DFT results

[DFT-r2SCAN] WMo5 [P4/mmm]: calculated E_gap = 0.00 eV
[DFT-PBE] tetragonal ordered W₀.₇₅Mo₀.₂₅O₃ [P4], -3% uniaxial strain along [001], other dimensions held: calculated E_gap = 0.60 eV
[DFT-PBEsol] orthorhombic NbTi₃Si₂Ge₂ [Pmm2]: calculated E_gap = 0.00 eV
[DFT-PBE] TaMoIr3Co3 [Amm2], -1.5% biaxial strain in the (010) plane: calculated E_gap = 0.00 eV